## AgI (silver iodide) in F-43m
r²SCAN, averaged at 300 K results
average hole effective mass: 0.86 m_e

## Sc2CBr2 in P-3m1
a calculation of effective masses (r²SCAN on HSE06+D3's structure, without spin-orbit coupling) results
average hole effective mass: 1.04 m_e
m*_DOS,e: 1.97 m_e
electron effective mass along the lightest direction (r2SCAN): 0.42 m_e
electron effective mass in the heaviest direction: 3.09 m_e
energy of the next band above the CBM at the same k-point, relative to the CBM: 3.26 eV
hole density-of-states effective mass: 2.06 m_e

## PbGeO3 (lead metagermanate) in R-3
r²SCAN+rVV10, averaged at 300 K results
average hole effective mass: 0.95 m_e

## BaO in P63/mmc
r²SCAN, averaged at 300 K results
average hole effective mass: 1.67 m_e

## Tl2TeO3 (thallium tellurite) in P3
r²SCAN, averaged at 300 K results
average hole effective mass: 0.64 m_e

## 3R-copper indium oxide
r²SCAN, averaged at 300 K results
average hole effective mass: 2.73 m_e

## Bi2ThO3S2 in P4/nmm
r²SCAN+rVV10, averaged at 300 K results
average hole effective mass: 0.20 m_e

## CsH in Pm-3m
r²SCAN+rVV10, averaged at 300 K results
average hole effective mass: 0.54 m_e

## chalcopyrite CuAlSe2 in I-42d
a calculation of effective masses (r²SCAN on HSE06's structure, without spin-orbit coupling) results
average hole effective mass: 1.07 m_e
m*_DOS,e: 0.16 m_e
electron effective mass in the lightest direction: 0.16 m_e
electron effective mass in the heaviest direction: 0.17 m_e
energy of the next band above the CBM at the same k-point, relative to the CBM: 0.65 eV
hole density-of-states effective mass: 1.10 m_e

## SrNb2O4 in Pbcm
r²SCAN, averaged at 300 K results
average hole effective mass: 0.69 m_e

## SnGeO3 in R-3
r²SCAN+rVV10, averaged at 300 K results
average hole effective mass: 0.52 m_e

## Zr2RhIrBi2 in I-42d
r²SCAN+rVV10, averaged at 300 K results
average hole effective mass: 0.56 m_e

## GaAsO4 in I-4
r²SCAN, averaged at 300 K results
average hole effective mass: 7.37 m_e

## La2CoFeO6 in C2/m
r²SCAN+U, averaged at 300 K results
average hole effective mass: 0.93 m_e

## SrPbTi2O6 in I4mm
r²SCAN, averaged at 300 K results
average hole effective mass: 1.05 m_e

## HfNBr in Pmmn
r²SCAN+D4, averaged at 300 K results
average hole effective mass: 0.65 m_e